With HSE06 on r2SCAN geometries, we obtain for an O atom (bonded to 2 In, 1 Ga and 1 Zn at 1.89 to 2.40 Å) in amorphous InGaZnO4 of low density (4.75 g/cm³) (defect-free, quenched sample 1) (remark: such values missed their lab check; a learned potential made the glass) a ¹⁷O quadrupole coupling C_Q (eQV_zz/h) of -3.07 MHz.